Calculated properties

| compound | symmetry | case | method | remark | result |
|---|---|---|---|---|---|
| monoclinic Ga2O3 | - | P_Ga, on the 4i site with 4 O neighbours at a mean 1.85 Å | DFT-r2SCAN | - | nearest-neighbor P-O distance (charge state +2) 1.54 Å; Δr(P) from the lattice site, q = +2 0.04 Å |
| 12-formula-unit anatase TiO2 cell containing 4 Al_Ti and 2 oxygen vacancies (V_O) | - | one quasi-random cell, stress-free, space group P1, the ideal anatase cell's axes a ≤ b, single domain at 0 K and fixed strain | r²SCAN+rVV10 with PBEsol's Born charges and ε∞ | this method missed its lab check | mean static relative permittivity 14.9; total (electronic + ionic) dielectric constant along a 14.8; static dielectric constant along b 14.8; total (ionic + electronic) dielectric constant in the c direction 15.2 |
| wurtzite ZnO | P63mc, #186 | Mn_i | r²SCAN with HSE06 band edges | a lower state may be missing; less sure for a partly filled d or f shell; an unsure finite-size correction; the host's gap may be too narrow | ε(3+/2+) − E_v 0.58 eV; E_c − ε(3+/2+) 1.97 eV |
| fluorinated α-Al2O3(0001), with 15.3 bridging F per nm² | - | band of the skeletal bend at Al bonded to three F and three O (mixed with the symmetric Al-F stretch of F bonded to two Al; motion of the slab's own bonds; one mode per cell), 1.4 nm² cell | r²SCAN+rVV10 | less sure, as it couples to atoms that were held | share of the assigned vibration in the band 45 % |
| amorphous indium gallium zinc oxide with an atomic ratio of In:Ga:Zn = 1:3:2 | - | O atom (of a hydroxyl; neighbours Zn at 2.03 Å (which has 5 O), In at 2.11 Å (6 O), Zn at 2.23 Å (6 O); H at 0.967 Å; 0.97 Å from the defect) at interstitial H (charge +1; as a hydroxyl; nearest metals Zn at 2.4 Å, In at 2.4 Å, Zn at 2.5 Å, Zn at 2.7 Å and Zn at 2.7 Å), 1 eV broadening, energy scale calibrated to ZnO's measured peak | LAK with a full core hole on r²SCAN geometries | such values missed their lab check; a learned potential made the glass | O K-edge absorption threshold (taken at a cross-section of 0.25 Mb) 533.28 eV; E_centroid (O K-edge XAS, 528–548 eV) 539.23 eV; location of the 1st of 3 maxima in the O K-edge absorption cross-section 535.0 eV; O K-edge absorption peak energy (2nd of 3 peaks) 537.3 eV; photon energy at the 3rd of 3 O K-edge absorption maxima 541.1 eV |
| alpha-quartz SiO2 | P3221 | Sc on Si's site, net spin 2 μB at charge +1 and 1 μB at charge 0, in a metastable form at charge +1 | DFT-r2SCAN | the same atoms are lower as another defect; one charge would lose its carrier to a band; this method missed its lab check | ε(+/0) − E_v -0.15 eV; E_c − ε(+/0) 6.76 eV |
| NiSi | Pnma, #62 | - | DFT-r2SCAN | - | average Bader charge of Ni -0.55 e; average Bader charge of Si 0.55 e |
| 2H-MoSe2 | P63/mmc, #194 | P_Mo | r²SCAN+rVV10 | - | nearest-neighbor P-Se distance (charge state -1) 2.37 Å; Δr(P) from the lattice site, q = -1 0.78 Å |
| diamond cubic Si | Fd-3m | interstitial Cd, charge +1, spin 1/2, about Td symmetry, nucleus: Si with 4 Si at 2.34 to 2.47 Å and 1 Cd at 2.54 Å, 2.54 Å from the atom with the most spin, mean of 4 alike | r²SCAN on HSE06 geometries | this charge is never the stable one; probably depends on the cell's size; the isotropic part lacks core polarization | ²⁹Si Fermi contact term -53.3 MHz; ²⁹Si anisotropic hyperfine parameter b (with A∥ = a + 2b) 1.05 MHz |
| cleavage of the Si–H bond in the silicon cluster model Si(SiH3)F2–H by HF in aqueous solution | - | 3 further explicit waters, etchant at 1 mol/L, associative path | B3LYP-D4/C-PCM | this method missed its lab check | Gibbs energy change at 25 °C on going from the structure at the foot of the ωB97M-V barrier to the one at its top 63.9 kJ/mol |
| amorphous InGaZnO4 of low density (5.53 g/cm³) | - | Ga atom (bonded to 4 O; 2.94 Å from the defect) at interstitial H (charge -1; as a hydroxyl; nearest metals In at 2.5 Å, In at 2.7 Å, Ga at 2.9 Å, In at 3.0 Å and Ga at 3.0 Å) | DFT-r2SCAN | not checked against measurements; a learned potential made the glass; it may ionize in a larger cell; metals trap two of the electrons, and in HSE06 such forms are almost never as stable as charge +1; without the cell's charged background, about 0.2 eV higher per unit of positive charge; with the core hole its sign may differ | initial-state Ga 1s core-level binding energy shift relative to the Ga average in the defect-free film 0.25 eV; initial-state ΔBE(Ga 1s) vs. the same atom without the defect 0.12 eV |
| SiIOCH3 adsorbate on TaSi2(10-12), Si-terminated | - | - | RPBE//rev-vdW-DF2 | the same calculation in rev-vdW-DF2 missed its lab check; a pose with a barely broken bond is lower; some starts fell apart, so it may be short-lived | formation energy relative to CH4(g), H2O(g), SiH4(g), HI(g) and H2(g) 0.03 eV |
| gas-phase dissociative electron attachment e⁻ + InMe3(py) → InMe2(py)⁻ (as loosely held pieces) + CH3 | - | py: pyridine | ωB97M-V//ωB97X-D3(BJ) | not checked against measurements | thermochemical threshold at 0 K 1.93 eV |
| Ni at the Σ5 (310)[001] symmetric tilt grain boundary in fcc Cu | - | substituting for Cu, 1.24 solute atoms per nm² | r²SCAN + Landauer transport | this method missed its lab check on pure metals' clean boundaries; the solute hardly binds there; the solute's site lies off the boundary plane | added area-specific resistance vs. the undoped boundary 0.017 fΩ m²; areal resistance 0.170 fΩ m²; average reflection probability R 16.3 %; ballistic Landauer conductance per unit area 0.9576 ×10¹⁵ S/m² |
| Ru | P63/mmc | N trapped at a vacancy, N next to 3 Ru | DFT-r2SCAN | rough, from a coarse k-mesh | V_rel 0.1 Å3 |
| gaseous PH2Br | - | name: bromophosphine | ωB97M-V//ωB97X-D3(BJ) | - | energy of the relaxed cation relative to the cation at the neutral geometry -0.42 eV |
| amorphous In-Ga-Zn oxide (In:Ga:Zn = 3:1:1) | - | In atom (bonded to 4 O; to 5 O without the defect; 2.16 Å from the defect) at an O vacancy (charge 0; the missing O was bonded to 2 In and 1 Zn; nearest metals In at 1.3 Å, In at 2.2 Å, Zn at 2.8 Å, Ga at 3.2 Å and In at 3.5 Å) | DFT-r2SCAN | not checked against measurements; a learned potential made the glass; includes a lasting rearrangement of the glass; with the core hole its sign may differ | initial-state In 1s core-level binding energy shift relative to the In average in the defect-free film 0.18 eV; initial-state ΔBE(In 1s) vs. the same atom without the defect 0.40 eV |
| ZrO2 | P42/nmc, #137 | S_O | DFT-HSE06 | - | nearest-neighbor S-O distance (charge state +6) 1.54 Å; Δr(S) from the lattice site, q = +6 1.95 Å; nearest-neighbor S-O distance (charge state +2) 1.65 Å; Δr(S) from the lattice site, q = +2 0.09 Å; nearest-neighbor S-Zr distance (charge state 0) 2.40 Å; Δr(S) from the lattice site, q = 0 0.01 Å |
| 4H-SiC | - | Cu_i, in its lowest form at each charge | DFT-HSE06 | not checked against measurements | ΔV_rel (q = +1, E_F = E_V) 10.1 Å3; trace of the relaxation volume tensor for q = +1, E_F at the CBM 10.5 Å3; dΔE_f/dε for (001) in-plane biaxial strain (positive in tension), q = +1, ε_F = 0 at the VBM -301 meV/%; strain derivative of the defect formation energy under uniaxial tension along [100], charge state +1, Fermi level at the VBM -119 meV/% |
| shorted FeCAP made of (001)-oriented Pca21 Hf0.5Zr0.5O2 and (111)-oriented, zirconium-terminated ZrN electrodes | - | 8 cation planes thick, ordered alloy, rock-salt ZrN strained to fit the film, abrupt single-domain model, polarization counted from cubic fluorite | RPBE on r²SCAN+rVV10 geometries | the same calculation in r2SCAN+rVV10 missed its lab check; the electrode is strained by up to 6.7%; a band edge is near the Fermi level in r2SCAN+rVV10, so carriers may spill into the film; includes any change in the interface's bonding | change in electron barrier height on polarisation reversal (pointing away from the electrode minus towards it) 0.61 eV |
| defect complex of an oxygen vacancy and an added sulfur atom near the a-Al2O3/a-InGaZn4O7 heterointerface | - | 0.2 Å into the amorphous Al2O3 from interface 1 | DFT-HSE06 | one site in one model | total spin magnetic moment (q = +3) 1 μB; minimum bond length at the S atom (S–O bond), charge state +3 1.569 Å; net atomic charge on the S atom from IAO population analysis, charge state +3 0.45 e; maximum Hirshfeld spin moment on a single atom (S), charge state +3 0.48 μB |
| CH2C(CH2)NH* → CH2C(CH2)N* + H* on the Si-terminated NiSi2(111) surface | - | - | r²SCAN+rVV10//rev-vdW-DF2 | not checked against measurements | reaction energy at infinite separation of the adsorbed species 0.38 eV |
| monoclinic HfO2 | P21/c | Se on O's site, charge +2, on the O site with 3 Hf at 2.04 to 2.14 Å | DFT-r2SCAN | - | q_Bader(O) for one atom 2.3 Å from the defect center -1.16 e; Hf Bader charge (mean of 2 atoms, 2.4 Å from defect centre) 2.54 e; q_Bader(O) for one atom 2.5 Å from the defect center -1.26 e; q_Bader(O) for one atom 2.7 Å from the defect center -1.37 e; q_Bader(Hf) for one atom 2.8 Å from the defect center 2.62 e; O Bader charge (mean of 2 atoms, 2.8 Å from defect centre) -1.33 e |
| (100)-oriented HfF4 surface | - | reaction Hf(C2H5)2* + F* + Zn(C2H5)2(g) → Hf(C2H5)3* + ZnF(C2H5)(g) at a top Hf atom (originally bonded to 6 F), 1.52 nm² cell | r²SCAN+rVV10 | not checked against measurements | reaction energy of the ligand's uptake 1.71 eV |
| SiCl4 on the pristine TiO2-terminated (001) surface of tetragonal SrTiO3 | - | coverage 0.83 per nm², reacted: split into SiCl2 (on O and Ti) and 2 × Cl (on Ti), 2 Si-Cl bonds opened | RPBE-D3//r²SCAN+rVV10 | not checked against measurements; the real surface's reconstruction is left out; other products may be lower | energy change on reactive adsorption of the gas-phase molecule (negative if exothermic) -2.95 eV |
| the aqueous cleavage of the Ge-Ge bond of GeF3-GeH3 (a cluster model of germanium) by OH⁻ | - | 3 further explicit waters, etchant at 1 mol/L, associative path | r²SCAN-D4/SMD//B3LYP-D4 | this method missed its lab check; the change with temperature is unreliable; ωB97M-V's barriers for Ge and SiGe are far above those from measured etch rates | common logarithm of the transition-state theory (TST) rate per bond per second in 1 molar etchant at 80 °C -5.8 |
| MoHOCl2 adsorbed on Mo(110) | - | - | rev-vdW-DF2 | this method missed its lab check; a pose with a barely broken bond is lower; some starts fell apart, so it may be short-lived | formation energy (reference phases: Mo(s), HCl(g), H2O(g), H2(g)) -4.58 eV |
| gaseous AuH | - | name: gold monohydride | CCSD(T)//ωB97X-D3(BJ) | not checked against measurements | vertical ionisation energy (VIE) 10.17 eV; ionization energy (adiabatic) 10.17 eV; VEA 0.64 eV; EA_ad 0.70 eV; vertical electron detachment energy of the anion 0.79 eV |
| (211) ZrC surface | Fm-3m, #225 | 15.4 Å slab, relaxed in the 1×1 cell, a cut that shares one atomic plane's atoms between the two sides, with C outermost on one side and Zr on the other, on the side cut with Zr outermost, for the Zr atom 1.83 Å below the outermost atom | DFT-r2SCAN | may depend on the slab's thickness; a molecule has left the face, so the crystal has begun to decompose; r2SCAN probably overstates the clean faces' magnetism | vertical shift from the bulk lattice site (positive towards the vacuum) -0.08 Å; in-plane shift Δr_∥ from the bulk lattice site 0.07 Å; Bader effective charge Q 1.82 e; nearest Zr–C separation 2.217 Å; atomic magnetic moment 0.10 μB |
| diamond(100) slab with H surface coverage of 2.0 atoms per square nanometre, built from the bare (2×1) surface with symmetric dimers | - | removal of one surface atom as CH(g), 1.01 nm² cell | HSE06//r²SCAN+rVV10 | not checked against measurements; an upper bound; r2SCAN+rVV10's magnetism here may be an artefact | ΔE_removal at the most favorable site found, with any ligands drawn from the surface 10.54 eV |
| gas-phase dissociative ionization e⁻ + Mo(NtBu)F → MoF⁺ + NtBu + 2 e⁻ | - | - | ωB97M-V//ωB97X-D3(BJ) | not checked against measurements | thermochemical threshold at 0 K 12.53 eV |
| amorphous indium gallium zinc oxide with an atomic ratio of In:Ga:Zn = 4:1:1 | - | Zn atom (neighbours O at 1.93, 1.95, 2.18 and 2.19 Å; H at 1.90 Å; nearest metal In at 2.76 Å; 1.9 Å from the defect) at an O vacancy holding two H (charge +2; as one H on metal and a hydroxyl; the missing O was bonded to 3 In and 1 Zn; nearest metals Zn at 1.9 Å, In at 2.1 Å, In at 2.2 Å, In at 2.4 Å and In at 3.6 Å) | LAK on r²SCAN geometries | such values missed their lab check; a learned potential made the glass | electric quadrupole interaction constant C_Q(⁶⁷Zn) 29.8 MHz; electric field gradient asymmetry parameter 0.67 |